PET-OMat-S (machine-learned potential) gives Mo substituting for Nb in TaNbC2 in P-3m1 (1 in 8) a substitution energy of 0.77 eV.
PET-MAD-S 1.6 (machine-learned potential) predicts that In substituting for Ge in GeTe in Cm (under -1.5% of biaxial strain in the (11-20) plane, 1 in 16) has a substitution energy of -0.60 eV.